ZnCd3SSe2Te in Cm, +3% uniaxial strain along [010], other dimensions held / Stillinger-Weber (force field) / lowest zone-center optical phonon frequency (negative if imaginary) 66.48 1/cm
CdF2 in P3m1, No. 156 / DD-r2SCANH / calculated electronic band gap 7.31 eV; vs experiment: CdF2 (Fm-3m): band gap = 8.0 eV (approximate)
ScZnAlO4 in R3m, -1.2% uniaxial strain along [0001] / DFT (PBEsol) / calculated minimum direct band gap 3.253 eV
As4BeCdGe2 in I-4, No. 82, -1% strain applied along the [001] axis / PET-OMat-S (machine-learned potential) / lowest zone-center optical phonon frequency (negative if imaginary) 65.06 1/cm
Ba4BiSb3O10 in P1 / DFT (r2SCAN) / hole eff. mass (directional harmonic avg.) 1.771 m_0 / max. Γ phonon freq. (computed cell) 657.2 1/cm / Ba2Bi2O5–Ba2Sb2O5 mixing energy (P21/c endmembers as reference) -7.798 meV atom⁻¹
w-AsB, pressure: 16 GPa / DFT (r2SCAN) / unit cell dimension a 3.263 Å / cell parameter along the c axis 5.412 Å / density ρ 5.704 g/cc / nearest-neighbor distance averaged over all atoms 2.005 Å / smallest first-neighbour distance of boron 2.005 Å / longest B–X distance (X = first-shell neighbor) 2.021 Å; vs experiment: AsB (zincblende, F-43m) at ambient pressure: density = 5.22 g/cm³ (300 K)
BaLaMnO4 in I4mm / DFT (r2SCAN) / net magnetic moment μ 0.57 Bohr magnetons per atom
Al2In2N3Sb in C2, No. 5 / DFT (r2SCAN) / atomic volume 16.3 Å^3/atom
Pb4Cd2Se3Te3 in Cm / DFT (PBEsol) / unit cell dimension a 14.30 Å / cell length b 4.347 Å / cell parameter along the c axis 12.22 Å / density ρ 8.081 g/cc / nearest-neighbor distance averaged over all atoms 2.962 Å / conventional unit-cell parameter β 115.1 deg
ordered GaP0.2Sb0.8 in Imm2, No. 44 / DFT (r2SCAN) / hole eff. mass (directional harmonic avg.) 0.074 m_0
Se3Zr in P2_1/m, No. 11 / r2SCAN+D3(BJ) / smallest first-neighbour distance of selenium 2.345 Å / longest Se–X distance (X = first-shell neighbor) 2.884 Å
Ga3AsSb2 in P-3m1, on the lattice of In3AsSb2 / OFR2 / DOS near EF (about ±0.2 eV) 0.603 states/eV per atom
Sr2TiGeO6 in Fm-3m / OFR2 / enthalpy of formation -2.85 eV/atom
PdRhTi4 in P4/mmm, No. 123 / DFT (r2SCAN) / unit cell dimension a 3.064 Å / cell parameter along the c axis 9.953 Å / density ρ 7.124 g/cc / nearest-neighbor distance averaged over all atoms 2.706 Å
ordered Sn0.125Si0.375Ge0.5 in P3m1, No. 156, pressure: 0.5 GPa / DFT (r2SCAN) / relative change in volume ΔV/V0 -0.671 %
Ir3Ni in P-6m2, No. 187 / DFT (r2SCAN) / DOS near EF (about ±0.2 eV) 1.327 states/eV per atom / Fermi velocity averaged over the Fermi surface 3.555 10⁵ m/s / direction-averaged ωp 6.877 eV / unscreened plasma energy in the basal plane 6.887 eV / c-axis Drude plasma frequency 6.858 eV / direction-averaged ρλ 4.956 10⁻¹⁶ Ω m²